DFT results

monoclinic Mg₄Al₂Te₇ (C2, #5) by HSE06 => computed least direct gap 2.93 eV
Sc3CdN (Pm-3m) by r2SCAN => volume 17.7 Å³/atom
tetragonal BeTeO₄ (I4̄, #82) by HSE06 => net magnetic moment 0.00 μB/atom
cubic KBaBiCdO₆ (F4̄3m, #216) by r2SCAN+rVV10 => bulk modulus 72 GPa
monoclinic AlBO₃ (P2₁/c, #14) by r2SCANh => net magnetic moment 0.00 μB/atom
orthorhombic Cu₃PSe₂S₂ (Pmn2₁, #31) by r2SCAN+rVV10 => formation energy -0.27 eV/atom
tetragonal YNiZnSi₂ (I4̄m2, #119) by PBEsol => formation energy -0.72 eV/atom
hexagonal KScMo₃O₈ (P6₃mc, #186) by r2SCAN+U => volume 15.8 Å³/atom
monoclinic LiNi₄O₈ (C2/m, #12), gap: own, wavelength: 365, period: 100, width: 30, height: 150 by r2SCAN+U, with independent particles => film's refractive index n at 365 nm 2.71, film's extinction coefficient k at 365 nm 2.48
SrBi2O4 (R-3m), gap: G0W0, wavelength: 193, period: 100, width: 30, height: 150 by Meep, on r2SCAN with the gap of G₀W₀@r2SCAN => wire-grid extinction ratio at 193 nm 34.4 dB, wire-grid transmittance at 193 nm 29 %
monoclinic Ti₄O₇ (C2/m, #12), spin-orbit: if heavy by r2SCAN with the coupling to phonons => Sommerfeld coefficient γ in r2SCAN, with any correction for spin-orbit coupling 7.88 mJ/(mol K²)
orthorhombic GaAsO₄ (Cmmm, #65), temperature: 300 by Boltzmann equation in r2SCAN => mean lattice thermal conductivity in r2SCAN at 300 K 30.8 W/(m K), lattice thermal conductivity in its worst direction at 300 K by the Boltzmann equation in r2SCAN 13.59 W/(m K), ratio of the best direction's lattice thermal conductivity to the worst's at 300 K by the Boltzmann equation in r2SCAN 3.06, mean width of the phonons, as a share of their frequency, at 300 K by the Boltzmann equation in r2SCAN 1.16 %, share of the lattice thermal conductivity that is tunnelling between modes at 300 K by the Boltzmann equation in r2SCAN 0.90 %
Na6LaSb3 (Immm), (001) surface by r2SCAN => surface energy 0.41 J/m2
orthorhombic Sr₃PdO₄ (Pnma, #62) by HSE06 => computed least direct gap 3.55 eV, computed band gap with spin-orbit coupling 3.50 eV
monoclinic MoO₃ (P2₁, #4), wavelength: 355, thickness: 2000, diameter: 50, bias: 3, gap: HSE06, bands: semilocal by HSE06, with r2SCAN's spin-orbit correction => computed band gap in the photodiode 2.81 eV
Tl2SmCl5 (Pnma), (100) surface by r2SCAN+rVV10 => surface energy 0.27 J/m2